- Be (beryllium) (space group P6_3/mmc): vdW-DF-cx (remark: the same as without the splitting, since it has no polar mode) highest zone-centre mode frequency (LO/TO splitting included) 691 cm⁻¹